NaV2O4F (Pmmn): theory against experiment

Density: expt.: 3.52 g/cm³ (X-ray density from lattice constants); 3.5 g/cm³ (directly measured density) | calculated: HSE06 3.31 g/cm³